{"formula": "Zn₅Rb₂Sb₄", "sg": "Cmcm, #63", "xc": "r²SCAN+rVV10", "occupation n_4p per Rb atom": 6.0, "Rb 4p-band center vs. EF (occupied states) [eV]": -12.25, "occupation n_3d per Zn atom": 10, "Zn 3d-band center vs. EF (occupied states) [eV]": -7.57, "occupation n_5s per Sb atom": 1.8, "Sb 5s-band center vs. EF (occupied states) [eV]": -9.42}